According to r²SCAN, Ca$_2$YCu$_9$ [R$\bar{3}$m] has a formation energy from the elements of -0.13 eV per atom.

According to r2SCAN+U, tetragonal perovskite potassium chromium trifluoride has a formation energy from the elements of -2.87 eV per atom.

According to r²SCAN, V2MoCo9 [R3m] has a formation energy from the elements of 0.03 eV per atom.

According to r²SCAN, ordered Ca$_3$In$_{1.5}$Al$_{0.5}$ [P2$_1$/m] has a formation energy from the elements of -0.41 eV per atom.

At the r²SCAN level, Sc2MoMn [P4mm] shows a formation energy from the elements of 0.11 eV per atom.

According to r²SCAN, SrCoRhP$_2$ [I$\bar{4}$m2] has a formation energy from the elements of -0.93 eV per atom.

According to r²SCAN, IrSb$_2$ [Pnnm] has a formation energy from the elements of -0.39 eV per atom.

According to r²SCAN, MgHfPt$_2$ [Fm$\bar{3}$m] has a formation energy from the elements of -1.06 eV per atom.

According to r2SCAN+U, FePaOsO$_6$ [C2/c] has a formation energy from the elements of -2.24 eV per atom.

At the r2SCAN+rVV10 level, C$_{15}$H$_{10}$BBrF$_2$N$_2$ [P$\bar{1}$] shows a formation energy from the elements of -0.26 eV per atom.

According to r2SCAN+rVV10, NaAuUSe$_3$ [Cmcm] has a formation energy from the elements of -1.12 eV per atom.

At the r²SCAN level, NbCo6Al5 [Cmmm] shows a formation energy from the elements of -0.47 eV per atom.

At the r²SCAN level, TaNbVRh [P4mm] shows a formation energy from the elements of -0.30 eV per atom.

At the r²SCAN level, LaCo$_3$Ga$_2$ [P6/mmm] shows a formation energy from the elements of -0.23 eV per atom.

According to r²SCAN, Zr$_3$BBi [Cmcm] has a formation energy from the elements of -0.60 eV per atom.

According to r2SCAN+rVV10, HgBr$_2$·H$_2$O [Cmc2$_1$] has a formation energy from the elements of -0.72 eV per atom.

At the r²SCAN level, RaBe2H6 [C2/c] shows a formation energy from the elements of -0.31 eV per atom.

At the r²SCAN level, NbPd$_6$Bi [P4/mmm] shows a formation energy from the elements of -0.31 eV per atom.

At the r²SCAN level, Ca$_5$Al$_2$Si$_3$O$_{14}$ [C2/c] shows a formation energy from the elements of -3.26 eV per atom.

According to r²SCAN, Co$_2$IrPt$_3$ [Cmmm] has a formation energy from the elements of -0.04 eV per atom.

According to r2SCAN+rVV10, Cs$_3$LiU$_2$Te$_6$ [C2/m] has a formation energy from the elements of -1.20 eV per atom.

According to r²SCAN, CaPt$_2$Sn$_4$ [Pnma] has a formation energy from the elements of -0.61 eV per atom.

At the r²SCAN level, LaSc$_2$Pd [P4/mmm] shows a formation energy from the elements of -0.41 eV per atom.

According to r²SCAN, Hf$_2$Zn$_3$ [Cmcm] has a formation energy from the elements of -0.25 eV per atom.

According to r²SCAN, Sc3Pd4Ga [P4/mmm] has a formation energy from the elements of -0.86 eV per atom.

At the r²SCAN level, ScCuZnAl [F$\bar{4}$3m] shows a formation energy from the elements of -0.41 eV per atom.

At the r²SCAN level, Y$_4$Rh$_3$Ge [Pmm2] shows a formation energy from the elements of -0.86 eV per atom.

At the r²SCAN level, YPd$_8$Pt$_4$ [I4/mmm] shows a formation energy from the elements of -0.29 eV per atom.

According to r2SCAN+rVV10, Cs2CdI2Cl2 [I4/mmm] has a formation energy from the elements of -1.70 eV per atom.

At the r²SCAN level, Ni$_3$Sb$_2$Te$_2$ [Cm] shows a formation energy from the elements of -0.21 eV per atom.

At the r2SCAN+U level, Ba$_2$CrAmO$_6$ [Fm$\bar{3}$m] shows a formation energy from the elements of -2.89 eV per atom.

At the r2SCAN+U level, Na$_4$CrSbO$_6$ [C2] shows a formation energy from the elements of -2.03 eV per atom.